r2SCAN meta-GGA gives Ti replacing Al at a mixed edge–screw threading dislocation with an a+c Burgers vector in AlN in P63mc, #186 (b = 1/3⟨11-23⟩, line direction [0001], slip plane (1-100), lowest-energy core found, one defect every 10.0 Å along the line) a nearest-neighbour distance of Ti in the bulk, charge state +1 of 1.91 Å and a net charge on the titanium atom from Löwdin population analysis, for the bulk defect with total charge +1 of 1.33 e.